First-principles data

Crystal & Space group & Functional & Result \\
\hline
Nb2Ru3Ge2 & R3m & r2SCAN & electron density of states mass 0.71 m_e; effective density of conduction states at 300 K 1.5e+19 per cm³; distance to the next conduction band 0.89 eV; hole mass 0.61 m_e; hole density of states mass 1.4 m_e; effective density of valence states at 300 K 4.3e+19 per cm³ \\
triclinic Li$_{4}$PdP$_{2}$S$_{8}$ & P$\bar{1}$, triclinic & r2SCAN & electrons per atom (filled shells, Pd 4d) 8.9; band centre from the valence band top (filled shells, Pd 4d) -2.14 eV; electrons per atom (filled shells, P 3p) 2.8; electrons per atom (filled shells, S 3p) 4.7; band centre from the valence band top (filled shells, S 3p) -2.60 eV \\